crystal & space group & theory & largest ratio of the squared effective piezoelectric coefficient e31,f to the absolute permittivity [GPa] & hydrostatic piezoelectric coefficient dh [pC/N] & highest piezoelectric charge constant in shear [pC/N] & maximum thickness-shear mode (TSM) coupling k² [%] \\
\hline
Na3Sb(AsF6)2F6 & R-3 & a symmetry test for piezoelectricity & 0.0 & 0.0 & 0.0 & 0.0 \\
NaLi3Zn2Cl8 & R-3m & a symmetry test for piezoelectricity & 0.0 & 0.0 & 0.0 & 0.0 \\